Calculated properties

Ir(111) (clean surface), surface Ir atom (bonded to 9 Ir, and to C of the adsorbate; 0.2 Å above the adsorbate-free surface's top heavy atom) beside intact adsorbed COS, coverage = 0.98/nm2 by RPBE ΔSCF on r2SCAN+rVV10 geometries (remark: its lab check passed, but had no case like this; at best metastable, as a reacted form is lower) -> Ir 4f7/2 core-level binding energy relative to E_F (calibrated against one experimental peak) 60.87 eV, Ir 4f7/2 core-level shift with respect to the substrate line 0.07 eV